Simulation summary

1. La2As4O9 (space group P-1): HSE computed Eg^dir 4.74 eV, computed fundamental gap including spin–orbit effects 4.66 eV
2. Cs₂LiIrH₆ (space group P-3m1): r²SCAN electron mass m* in the basal (ab) plane 0.88 m_e, effective electron mass in the c direction 0.73 m_e
3. RhIr₄ (space group R-3m): r²SCAN number of 4d electrons per rhodium atom in filled states 8.2, occupied Rh 4d band center relative to the Fermi level -3.24 eV, number of 5d electrons per iridium atom in filled states 7.8, occupied Ir 5d band center relative to the Fermi level -3.97 eV
4. TlBiMnCl₆ (space group P-31c): r2SCAN+U+rVV10 electron band mass 1.40 m_e
5. CaHg(CO3)2 (space group R-3): r²SCAN computed VBM–CBM gap 2.56 eV
6. YHfSbO₆ (space group P-31c): r²SCAN electron band mass 0.61 m_e
7. SrMgAl (space group C2/m): r²SCAN magnitude of the Mg quadrupole coupling constant 1.87 MHz, highest nuclear quadrupole resonance frequency of magnesium 0.541 MHz, EFG Vzz (Al) 0.95 ×10²¹ V/m², asymmetry parameter of the electric field gradient at Al 0.39, magnitude of the Al quadrupole coupling constant 3.37 MHz, highest nuclear quadrupole resonance frequency of aluminum 0.983 MHz
8. Sr₂RhGa₆ (space group P-3m1): r²SCAN ⟨V_Bader⟩(Sr) 18.3 Å3, ⟨V_Bader⟩(Rh) 23.1 Å3, ⟨V_Bader⟩(Ga) 20.5 Å3
9. TlSCN (space group Pbcm): r2SCAN + spin-orbit coupling r2SCAN Eg w/ SOC 2.04 eV
10. KLiZrS3 (space group P21/m): r2SCAN + spin-orbit coupling r2SCAN Eg w/ SOC 1.85 eV
11. BaMnMo₂O₈ (space group R-3): r2SCAN+U ratio of bulk to shear moduli (K/G) 2.04, vl 4.08 km s⁻¹, transverse sound velocity 2.22 km s⁻¹, average speed of sound 2.48 km s⁻¹, T_Debye 301 K, glass limit of κ_lat 0.79 W m⁻¹ K⁻¹
12. NaPb₂IO₆ (space group Fm-3m): r²SCAN electron band mass 0.41 m_e
13. ZrPd₂P₂ (space group P-3m1): r²SCAN Bader partial charge averaged over Zr sites 1.76 e, Bader partial charge averaged over Pd sites -0.13 e, Bader partial charge averaged over P sites -0.75 e
14. Ca₂FeNpO₆ (space group P-1): r2SCAN+U Fe spin moment magnitude (with SOC) 3.34 Bohr magnetons, Np spin moment magnitude (with SOC) 1.04 Bohr magnetons, net spin magnetic moment including spin–orbit interaction 4.94 μB per formula unit
15. C₆H₁₄N₄S₂ (space group P-1): r2SCAN+rVV10 ⟨V_Bader⟩(C) 9.5 Å3, ⟨V_Bader⟩(H) 5.1 Å3, ⟨V_Bader⟩(N) 16.1 Å3, ⟨V_Bader⟩(S) 31.1 Å3
16. SrLa3Se4 (space group Cmmm): r2SCAN+rVV10 imaginary dielectric function ε2 (interband only) at 3 eV 0.93, imaginary dielectric function ε2 (interband only) at 5 eV 7.5